[GFN1-xTB (tight binding)] cubic AlP, uniaxially strained by +0.75% along [001]: E_strain = 0.258 meV/atom, uniaxial stress (tension positive) = 0.513 GPa
[PET-OMat-S (machine-learned potential)] orthorhombic VNbO4 in Pmn21, uniaxially strained by +2.25% along [010]: E_strain = 2.276 meV/atom, uniaxial stress (tension positive) = 2.855 GPa
[DFT-PBEsol] rhombohedral AlGaO3 in R32, under +4.5% shear between [11-20] and [1-100]: E_strain = 7.330 meV/atom, shearing stress (τ) = 5.681 GPa
[PET-OMat-S (machine-learned potential)] monoclinic Bi4CrMo in C2, uniaxially strained by +2% along [001]: E_strain = 2.337 meV/atom, uniaxial stress (tension positive) = 1.450 GPa
[PET-MAD-S 1.6 (machine-learned potential)] ZrO2 in Pca21, -1.5% uniaxial strain along [010]: E_strain = 2.324 meV/atom, uniaxial stress (tension positive) = -4.437 GPa
[WC] B1 InN, under +2.25% shear between [110] and [001] (remark: doubtful: it includes the strain energy of another functional's geometry): E_strain = 2.428 meV/atom
[rigid-ion Morse (force field)] theta-Al2O3, ε_biax = -1% in the (001) plane: E_strain = 1.709 meV/atom, mean biaxial stress (tension positive) = -2.989 GPa
[SevenNet-0 (machine-learned potential)] rhombohedral AlScIn2N4 in R3m, ε_biax = -1% in the (0001) plane: E_strain = 2.700 meV/atom, mean biaxial stress (tension positive) = -3.753 GPa
[GFN1-xTB (tight binding)] orthorhombic Ga4P2AsSb in Pmm2, (100) biaxial strain, ε_∥ = +2%, ε_⊥ = 0: E_strain = 8.769 meV/atom, mean biaxial stress (tension positive) = 2.755 GPa
[PET-MAD-S 1.6 (machine-learned potential)] hexagonal PbFCl in P63/mmc, uniaxially strained by -0.5% along [0001]: E_strain = 0.057 meV/atom, uniaxial stress (tension positive) = -0.175 GPa
[MACE-MPA-0 (machine-learned potential)] tetragonal TiSi3C4 in P-4m2, uniaxially strained by +1.2% along [001]: E_strain = 0.960 meV/atom, uniaxial stress (tension positive) = 2.303 GPa
[rigid-ion Morse (force field)] orthorhombic ordered Mg0.75Zn0.25O in Pmm2, ε_biax = -0.75% in the (010) plane: E_strain = 1.100 meV/atom, mean biaxial stress (tension positive) = -2.141 GPa
[DFT-PBE] trigonal ZnCdSeTe in P3m1, ε_biax = +1% in the (0001) plane: E_strain = 1.366 meV/atom, mean biaxial stress (tension positive) = 0.713 GPa
[DFT-PBE] tetragonal HfO2, uniaxially strained by -2% along [001]: E_strain = 4.565 meV/atom, uniaxial stress (tension positive) = -6.030 GPa
[DFT (r2SCAN)] rhombohedral CdPbSeTe in R3m, uniaxially strained by +1.6% along [0001]: E_strain = 1.068 meV/atom, uniaxial stress (tension positive) = 0.741 GPa
[r²SCAN+rVV10] As2Te3 in C2/m, +1.6% uniaxial strain along [100]: E_strain = 0.782 meV/atom, uniaxial stress (tension positive) = 0.513 GPa
[MACE-MPA-0 (machine-learned potential)] monoclinic VWTaTiC2 in Pm, [100] axis strained by +2.25%, remaining dimensions unchanged: E_strain = 7.791 meV/atom, uniaxial stress (tension positive) = 8.581 GPa
[DFT-PBEsol] CuPt-type In0.5Ga0.5As, ε_biax = +4.5% in the (0001) plane: E_strain = 36.50 meV/atom, mean biaxial stress (tension positive) = 4.832 GPa
[MACE-MPA-0+D3(BJ) (machine-learned potential)] tetragonal TiZrBa2O6 in P4/mmm, ε_biax = -1% in the (001) plane: E_strain = 3.013 meV/atom, mean biaxial stress (tension positive) = -3.538 GPa
[MS2] antifluorite Na2Se, [001] axis strained by +2%, remaining dimensions unchanged: E_strain = 1.394 meV/atom, uniaxial stress (tension positive) = 0.955 GPa
[DFT-PBEsol] cubic LaPbBaPO6 in F-43m, ε_biax = +3% in the (001) plane: E_strain = 20.18 meV/atom, mean biaxial stress (tension positive) = 7.805 GPa
[MACE-MPA-0 (machine-learned potential)] rhombohedral RuBiO3 in R3c, ε_biax = -1% in the (11-20) plane: E_strain = 0.905 meV/atom, mean biaxial stress (tension positive) = -1.170 GPa
[DFT-PBE] rock-salt CsI, ε_biax = +3% in the (111) plane: E_strain = 3.512 meV/atom, mean biaxial stress (tension positive) = 0.302 GPa
[DFT (r2SCAN)] Ga2Al2N2AsP in P2, +1.5% biaxial strain in the (001) plane: E_strain = 4.051 meV/atom, mean biaxial stress (tension positive) = 2.715 GPa
[PET-OMAD-S (machine-learned potential)] orthorhombic TaHfZr2Ge4 in Pmmm, ε_biax = +0.5% in the (010) plane: E_strain = 0.904 meV/atom, mean biaxial stress (tension positive) = 1.595 GPa
[DFT-PBE] rhombohedral GaInPAs in R3m, (0001) biaxial strain, ε_∥ = +2%, ε_⊥ = 0: E_strain = 8.428 meV/atom, mean biaxial stress (tension positive) = 2.656 GPa
[rev-vdW-DF2] ScGe2SbTe5 in P3m1, +2% biaxial strain in the (0001) plane: E_strain = 5.925 meV/atom, mean biaxial stress (tension positive) = 1.532 GPa
[SevenNet-0 (machine-learned potential)] monoclinic NbTa3ZrHfC6 in Cm, uniaxially strained by +0.75% along [001]: E_strain = 0.628 meV/atom, uniaxial stress (tension positive) = 2.289 GPa
[DFT-PBEsol] orthorhombic ordered Si0.5Ge0.5 in Iba2, ε_biax = +1.2% in the (001) plane: E_strain = 2.578 meV/atom, mean biaxial stress (tension positive) = 1.871 GPa
[optB88-vdW] monoclinic In2ScYN4 in Cm, under +1.5% shear between [001] and [010]: E_strain = 0.914 meV/atom, shearing stress (τ) = 1.480 GPa
[rev-vdW-DF2] WMoS2Te2 in P3m1, +1.6% uniaxial strain along [1-100]: E_strain = 2.614 meV/atom, uniaxial stress (tension positive) = 2.506 GPa
[MACE-MPA-0 (machine-learned potential)] TaWN2 in Pmm2, +1.5% biaxial strain in the (001) plane: E_strain = 9.723 meV/atom, mean biaxial stress (tension positive) = 9.802 GPa